DFT results

crystal; space group; system; theory; remark; formation energy from the elements [eV atom⁻¹]; expt.
monoclinic HfNb2MoN4; P2/m; -; PET-OMat-S (machine-learned potential); -; -0.93; -
clinopyroxene magnesium metagermanate; -; -; MACE-MPA-0 (machine-learned potential); -; -2.31; MgGeO3 (phase not stated): formation enthalpy -1208.3 kJ/mol (298 K)
tetragonal Ge5SeTe4; I4/mmm; -; revTPSS; doubtful: it includes the strain energy of another functional's geometry; -0.12; -
tetragonal AgZnH2; P4/mmm; -; r²SCAN; -; 0.48; -
Zr2GeO6; Immm; -; PBE; doubtful: it includes the strain energy of another functional's geometry; -2.48; -
Li2Mn3SbO8; C2/m; -; PBE; -; -1.75; -
rhombohedral TaTi2N3; R32; -; PBEsol; -; -1.48; -
monoclinic LaY3Al8; C2/m; -; PBE; -; -0.52; -
trigonal SnSiC2; P3m1; ordered, space group P3m1, 12% unlike pairs; PET-OMat-S (machine-learned potential); -; 0.42; -
rhombohedral PbAl2SnO6; R32; -; PBE; -; -1.97; -
ScGaN2; R-3m; -; LDA; -; -1.35; -
monoclinic Pb4CdS4Se; Cm; -; PBE; -; -0.61; -
HfWO5; Pmc21; -; LDA; doubtful: it includes the strain energy of another functional's geometry; -2.75; -
tetragonal Ba2ZrHfO6; P4/mmm; -; PBEsol; -; -3.44; -
trigonal FeCo5; P-3m1; -; SevenNet-l3i5 (machine-learned potential); -; 0.07; -
tetragonal YScPb; I4/mmm; -; PBE; -; -0.49; -
HfSnS4; -; 2D sheet; PBEsol; doubtful: it includes the strain energy of another functional's geometry; -0.95; -
Si3C2Ge; P3m1; -; PET-MAD-S 1.6 (machine-learned potential); -; 0.17; -
Na2CuNiF6; P4mm; -; PBE+U; -; -2.41; -
CaCu2S2; I4/mmm; -; PBEsol; -; -0.91; -
monoclinic Li2Cu2TeO6; C2/m; -; PBEsol; -; -1.21; -
tetragonal MnNiAg2; P4/mmm; -; PBE; -; 0.26; -
cubic Na2CdPb; F-43m; -; PET-MAD-S 1.6 (machine-learned potential); -; -0.24; -
orthorhombic Ag3Co; Imm2; -; MACE-MPA-0 (machine-learned potential); -; 0.31; -
rhombohedral ZrNb3WC5; R3m; -; r²SCAN; doubtful: it includes the strain energy of another functional's geometry; -0.60; -
triclinic Rb3NiF6; P-1; -; PBE+U; -; -2.64; -
monoclinic YMnWO6; C2/c; -; PBE+U; -; -2.70; -
MnSe2; Pa-3; spins ferromagnetic; SCAN; doubtful; -0.48; -
monoclinic Ge4WSiO8; P2/m; -; PBEsol; -; -1.62; -
rhombohedral GeZnSn2O6; R3; -; PBEsol; -; -1.47; -
tetragonal Sr2Mn2O5; P4/mmm; input structure: Cmmm, No. 65; PBEsol; not the ground state; -2.33; -
cubic Sr2TiPbO6; Fm-3m; -; r²SCAN; -; -2.66; -